First-principles data

HSE06-D3(BJ)//r²SCAN+rVV10 gives tetrakis(dimethylamido)hafnium adsorbed on a full inhibitor layer of ethanol (bound by EtOH + OH* → C2H5O* + H2O; 4.7 per nm²) on OH-terminated amorphous Ta2O5 (4.7 OH nm⁻²) (cell footprint 1.27 nm²) (remark: not checked against measurements; one patch of a glass that a learned potential made; the slab has a lower form) an adsorption energy for molecular (undissociated) adsorption, negative if favourable of -1.29 eV.
rev-vdW-DF2//r²SCAN+rVV10 gives bis(ethylbenzene)molybdenum adsorbed on a full inhibitor layer of acetic acid (bound by AcOH + NH2* → C2H3O2* + NH3; 4.3 per nm²) on amorphous Si3N4 surface with 4.3 NH2 nm⁻² and 4.3 NH nm⁻² (cell footprint 1.16 nm²) (remark: not checked against measurements; crowded by its periodic images; one patch of a glass that a learned potential made; the slab has a lower form) an adsorption energy for molecular (undissociated) adsorption, negative if favourable of -0.83 eV.
rev-vdW-DF2//r²SCAN+rVV10 predicts that (tert-butyl)(dimethylamino)dimethylsilane adsorbed on amorphous Al2O3 with 7.2 OH per nm² (1.11 nm² cell) (remark: not checked against measurements; one patch of a glass that a learned potential made; the slab has a lower form) has an adsorption energy for molecular (undissociated) adsorption, negative if favourable of -0.99 eV.
optB88-vdW//r²SCAN+rVV10 predicts that Mo(CO)6 adsorbed on a full inhibitor layer of trimethylamine (bound by NMe3 → C3H8N* + ½ H2; 3.4 per nm²), less one molecule per cell, on bare tungsten(110) (cell footprint 1.48 nm²) (remark: not checked against measurements) has an adsorption energy for molecular (undissociated) adsorption, negative if favourable of -0.70 eV.
optB88-vdW//r²SCAN+rVV10 predicts that tetrakis(ethylmethylamido)hafnium adsorbed on a full inhibitor layer of butylphosphonic acid (bound by BuPO3H2 → PC4H10O3* + ½ H2; 5.7 per nm²) on bare ruthenium(0001) (cell footprint 1.57 nm²) (remark: not checked against measurements; the reference layer relaxed to a lower form) has an adsorption energy for molecular (undissociated) adsorption, negative if favourable of -0.93 eV.
r²SCAN+rVV10 gives tricarbonyl(trimethylenemethane)ruthenium adsorbed on OH-terminated amorphous SiO2 (4.1 OH nm⁻²) (cell footprint 1.45 nm²) (remark: not checked against measurements; one patch of a glass that a learned potential made; the reference surface relaxed to a lower form; the slab has a lower form) an adsorption energy for molecular (undissociated) adsorption, negative if favourable of -0.86 eV.
rev-vdW-DF2//r²SCAN+rVV10 gives (cyclopentadienyl)tris(dimethylamido)hafnium adsorbed on a full inhibitor layer of methanesulfonic acid (bound by MeSO3H → CH3SO3* + ½ H2; 5.4 per nm²) on bare copper(111) (cell footprint 1.48 nm²) (remark: not checked against measurements; the reference layer relaxed to a lower form) an adsorption energy for molecular (undissociated) adsorption, negative if favourable of -0.63 eV.
rev-vdW-DF2//r²SCAN+rVV10 predicts that tetrakis(dimethylamido)hafnium adsorbed on NH/TiN(111) (1 ML, adsorbed at the next-layer N sites) (cell footprint 0.93 nm²) (remark: not checked against measurements) has an adsorption energy for molecular (undissociated) adsorption, negative if favourable of -0.78 eV.